Computed values

r2SCAN+rVV10 run on bare Ir(111), band of the antisymmetric C-H stretch of CH3 bonded to Ir (2 modes per cell) at the reacting site after the step Pt(MeCp)Me3 → Pt(MeCp)Me2* + Me*, 1.0 nm² cell (remark: not checked against measurements; other bonds also changed, which the equation doesn't show; the product may have lower forms) finished: infrared intensity (per cell, field normal to the surface) = 0.0 km/mol